HSE run on Ru3CN2 (Amm2) finished: formation energy = 0.8 eV/atom
GGA-PBEsol run on Mg2La3In (P4/mmm) finished: formation energy = -0.2 eV/atom
GGA-PBEsol run on ZnSiP2 (Pna21) finished: formation energy = -0.3 eV/atom; vs experimental value: ZnSiP2 (I-42d): formation enthalpy -123.9 kJ/mol
HSE run on InAl2NAs2 (Cm) (remark: doubtful: it includes the strain energy of another functional's geometry) finished: formation energy = -0.5 eV/atom
rMS-RPBEl run on SrLiBi (P-6m2) (remark: doubtful: it includes the strain energy of another functional's geometry) finished: formation energy = -0.7 eV/atom
r²SCAN run on Mg4CuZn (I422) finished: formation energy = -0.1 eV/atom
PET-OMat-S (machine-learned potential) run on Ga2AlN2Sb (Cm) finished: formation energy = -0.3 eV/atom
GGA-PBEsol run on CaTl2Br4 (C2/m) finished: formation energy = -1.4 eV/atom
r²SCAN+SOC run on ordered In0.2Al0.8N (Imm2) (remark: doubtful: it includes the strain energy of another functional's geometry) finished: formation energy = -1.3 eV/atom
GGA-PBEsol run on A15 Ta3Pt finished: formation energy = -0.4 eV/atom
PET-MAD-S 1.6 (machine-learned potential) run on Rb2NaCdF6 (Fm-3m) finished: formation energy = -2.6 eV/atom
optB86b-vdW run on CoPt3Si8 (Cmmm) finished: formation energy = -0.4 eV/atom
MACE-MPA-0 (machine-learned potential) run on Mo8Al3B (P422) finished: formation energy = -0.1 eV/atom
DFT-LDA run on KTlS (P21/m) finished: formation energy = -0.8 eV/atom
GGA-PBEsol run on Be3ZnSe4 (Amm2) finished: formation energy = -0.7 eV/atom
HSE run on Rb2LiAlF6 (P-3m1) finished: formation energy = -3.3 eV/atom
HSE run on Li2RhO2F (P-3m1) finished: formation energy = -2.0 eV/atom
HSE06+D3(BJ) run on Sn3TeS3Se2 (P3m1) finished: formation energy = -0.4 eV/atom
r²SCAN+SOC run on BaLaCu2Ge2 (P4mm) finished: formation energy = -0.5 eV/atom
MACE-MPA-0 (machine-learned potential) run on Sr3ZnAl3Si2 (P-62m) finished: formation energy = -0.3 eV/atom
r²SCAN run on Be4Zn2S3Se3 (P3m1) finished: formation energy = -1.0 eV/atom
vdW-DF-cx run on Au2NiAg3In2 (C222) finished: formation energy = 0.0 eV/atom
GGA-PBEsol run on ZrVP (I4/mmm) finished: formation energy = -1.2 eV/atom
r²SCAN+rVV10 run on W2O2I7Br (P1) finished: formation energy = -1.0 eV/atom
PET-MAD-S 1.6 (machine-learned potential) run on Ag4CuAu3Sb4 (I-42m) finished: formation energy = 0.1 eV/atom
r²SCAN run on K2Li2SSe (P4mm) finished: formation energy = -1.4 eV/atom
OFR2 run on TaTi2SiC4 (P3m1) finished: formation energy = -0.2 eV/atom
r²SCAN+SOC run on Zr3NbGa2N2 (P3m1) finished: formation energy = -1.1 eV/atom
GGA-PBEsol run on Ti4P5 (I4/m) finished: formation energy = -1.0 eV/atom
LAK run on ordered Mg0.5Zn0.5S (R3m) (remark: doubtful: it includes the strain energy of another functional's geometry) finished: formation energy = -1.4 eV/atom
PET-OMAD-S+D3(BJ) (machine-learned potential) run on CsYCdCl6 (P312) finished: formation energy = -2.0 eV/atom
r²SCAN run on NiAuAl2 (P3m1) finished: formation energy = -0.1 eV/atom